formula; space group; theory; result
AgMg2InS4; Cm; the study of doping limits (r2SCAN+rVV10, against HSE06's band edges); "n-type pinning energy below the CBM 0.47 eV; p-type Fermi-level pinning energy above the valence-band maximum 0.40 eV; larger of the n-type and p-type doping limits 0.47 eV"
Pt15GaB16; Cm; r²SCAN; computed E_g 0.00 eV